Calculated properties

InSbSeTe2 [R-3m], sheet, 1 layer by HSE06+D3 (remark: doubtful) → ionization energy 5.72 eV
MgHg4Te5 [R3m], (010) surface, 9.2 Å film by r2SCAN → ionization energy 5.29 eV
HgGaSbTe(11-20) slab [R3m, no. 160], 4.4 Å slab by PBEsol → ionization energy 5.02 eV
SrTe2(100) slab [I4/mcm, no. 140], 13.8 Å slab by PBEsol+D3 → ionization energy 4.62 eV
Al2S3, sheet by r2SCAN → ionization energy 7.20 eV
BiInSe3(100) slab [Pnma, no. 62], 9.8 Å slab by LDA → ionization energy 6.06 eV
InAlP2(110) slab [I-42d, no. 122], 8.0 Å slab by N12 → ionization energy 5.40 eV
K2S2O5(010) slab [P21/m, no. 11], 9.2 Å slab by LDA → ionization energy 5.69 eV
ZrSeTe [C2/m], sheet, 2 layers by r2SCAN+D3(BJ) → ionization energy 5.11 eV
InGa2BAs4 [Cm], (010) surface, 3.9 Å film by HSE03 → ionization energy 5.64 eV
Lu4Hf3O12(001) slab [P-1, no. 2], 12.4 Å slab by r2SCAN → ionization energy 5.95 eV
Li2ZrF6(11-20) slab [P-31m, no. 162], 10.0 Å slab by HISS → ionization energy 10.75 eV
Sn3S3Se2Te [Cm, no. 8], two-dimensional (2D) nanosheet, N = 2 layers by r2SCAN+rVV10 (remark: doubtful) → ionization energy 5.93 eV
In2Ti2O7(110) slab [C2/m, no. 12], 5.2 Å slab by HSE06 → ionization energy 8.14 eV
Cs4BeP2(11-20) slab [R-3m, no. 166], 14.9 Å slab by r2SCAN → ionization energy 2.22 eV
Be2HgZn3S6(100) slab [C2, no. 5], 5.6 Å slab by LDA → ionization energy 6.23 eV